Calculated properties

GGA-PBEsol predicts that Mg3ZnHg2O6 [C2, monoclinic] has an average nearest-neighbor distance around Zn (CN = 4) of 1.983 Å and an average nearest-neighbor distance around Hg (CN = 4) of 2.238 Å.
GGA-PBEsol predicts that MgZn2Cd3O6 [C2] has an average nearest-neighbor distance around Zn (CN = 4) of 1.987 Å and an average nearest-neighbor distance around Cd (CN = 4) of 2.189 Å.
GGA-PBEsol gives MgZn4O5 [Cm] an average nearest-neighbor distance around Zn (CN = 4) of 1.976 Å.
GGA-PBEsol gives MgZn4CdO6 [Cm, monoclinic] an average nearest-neighbor distance around Zn (CN = 4) of 1.977 Å and an average nearest-neighbor distance around Cd (CN = 4) of 2.192 Å.